Simulation summary

Sc<sub>2</sub>Pd<sub>7</sub>Au<sub>3</sub> (Fmmm, no. 69) | r2SCAN | colour parameter L* 79 | color coordinate a* 1 | CIE b* 0.00 | CIELAB chroma 1
Y<sub>4</sub>N<sub>3</sub>S (P6<sub>3</sub>/mmc, no. 194) | r2SCAN | colour parameter L* 37 | color coordinate a* 17 | CIE b* -20 | CIELAB chroma 27
La4ON3 (Pm-3m) | r2SCAN | colour parameter L* 49 | color coordinate a* -2 | CIE b* -2 | CIELAB chroma 3
LaSc<sub>4</sub>Au<sub>5</sub> (P4/mmm, no. 123) | r2SCAN | colour parameter L* 72 | color coordinate a* 3 | CIE b* 10 | CIELAB chroma 11
CaGaSb (Cmcm, no. 63) | r2SCAN+rVV10 | colour parameter L* 73 | color coordinate a* -3 | CIE b* -6 | CIELAB chroma 7
La<sub>2</sub>Ru (Pnma, no. 62) | r2SCAN | colour parameter L* 77 | color coordinate a* -1 | CIE b* -4 | CIELAB chroma 4
La2Pt3ZnGe4 (P-4m2) | r2SCAN | colour parameter L* 73 | color coordinate a* -3 | CIE b* -1 | CIELAB chroma 3
Ca3Pd2Au9 (Immm) | r2SCAN | colour parameter L* 76 | color coordinate a* 1 | CIE b* -1 | CIELAB chroma 1
LaYIrZn (F-43m) | r2SCAN | colour parameter L* 70 | color coordinate a* 0.00 | CIE b* -10 | CIELAB chroma 10
Tl2Po5 (C2/m) | r2SCAN+rVV10 | colour parameter L* 79 | color coordinate a* 3 | CIE b* 0.00 | CIELAB chroma 3
RhPt<sub>2</sub>Cu (R-3m, no. 166) | r2SCAN | colour parameter L* 88 | color coordinate a* 0.00 | CIE b* 2 | CIELAB chroma 2
CrCoNiRh (Pmmm, no. 47) | r2SCAN | colour parameter L* 87 | color coordinate a* 0.00 | CIE b* -2 | CIELAB chroma 2
CsHgCl<sub>2</sub> (I4/mmm, no. 139) | r2SCAN+rVV10 | colour parameter L* 53 | color coordinate a* -9 | CIE b* 7 | CIELAB chroma 11
Ba<sub>2</sub>Ga (I4/mmm, no. 139) | r2SCAN+rVV10 | colour parameter L* 79 | color coordinate a* -4 | CIE b* 7 | CIELAB chroma 8
SrMg<sub>2</sub>Cu<sub>4</sub> (I4/mcm, no. 140) | r2SCAN | colour parameter L* 83 | color coordinate a* 4 | CIE b* 4 | CIELAB chroma 6
TiRh<sub>3</sub>Zn<sub>2</sub> (P4/mmm, no. 123) | r2SCAN | colour parameter L* 75 | color coordinate a* 3 | CIE b* -4 | CIELAB chroma 5
Ta<sub>3</sub>Ru (Pm-3n, no. 223) | r2SCAN | colour parameter L* 84 | color coordinate a* 0.00 | CIE b* -2 | CIELAB chroma 2
LaAg5Al7 (Imm2) | r2SCAN | colour parameter L* 84 | color coordinate a* 1 | CIE b* -1 | CIELAB chroma 2
LaYPd2 (P21/m) | r2SCAN | colour parameter L* 76 | color coordinate a* -1 | CIE b* 8 | CIELAB chroma 8
PrP (Fm-3m) | r2SCAN+rVV10 | colour parameter L* 64 | color coordinate a* 2 | CIE b* -1 | CIELAB chroma 2
Ta5GaP2 (I4/mcm) | r2SCAN | colour parameter L* 79 | color coordinate a* -1 | CIE b* 5 | CIELAB chroma 5
LaMg<sub>4</sub> (I4/m, no. 87) | r2SCAN | colour parameter L* 88 | color coordinate a* -4 | CIE b* 5 | CIELAB chroma 6
Mg2IrBi (P4/mmm) | r2SCAN | colour parameter L* 83 | color coordinate a* 2 | CIE b* 2 | CIELAB chroma 3
Pd9SnBi2 (P4/mmm) | r2SCAN | colour parameter L* 85 | color coordinate a* 1 | CIE b* 1 | CIELAB chroma 1
Sc<sub>3</sub>Ir<sub>4</sub>In (R-3m, no. 166) | r2SCAN | colour parameter L* 76 | color coordinate a* 4 | CIE b* 14 | CIELAB chroma 14
Hf<sub>2</sub>TaNi<sub>9</sub> (P4/mmm, no. 123) | r2SCAN | colour parameter L* 83 | color coordinate a* -1 | CIE b* 2 | CIELAB chroma 2
Hf<sub>4</sub>Cu<sub>2</sub>S (C2/m, no. 12) | r2SCAN | colour parameter L* 75 | color coordinate a* 1 | CIE b* 7 | CIELAB chroma 7
SrAu<sub>2</sub>Sb (Cmcm, no. 63) | r2SCAN | colour parameter L* 76 | color coordinate a* -2 | CIE b* -5 | CIELAB chroma 5
Mg<sub>2</sub>Pd<sub>9</sub>Bi (P4/mmm, no. 123) | r2SCAN | colour parameter L* 83 | color coordinate a* 1 | CIE b* 0.00 | CIELAB chroma 1
Sr<sub>4</sub>MgAg<sub>3</sub> (Pmm2, no. 25) | r2SCAN | colour parameter L* 85 | color coordinate a* 1 | CIE b* 2 | CIELAB chroma 2
ScAu<sub>5</sub>Zn<sub>6</sub> (Immm, no. 71) | r2SCAN | colour parameter L* 88 | color coordinate a* -2 | CIE b* 3 | CIELAB chroma 3
Sc<sub>5</sub>Cu<sub>2</sub> (C2/c, no. 15) | r2SCAN | colour parameter L* 78 | color coordinate a* -2 | CIE b* 7 | CIELAB chroma 7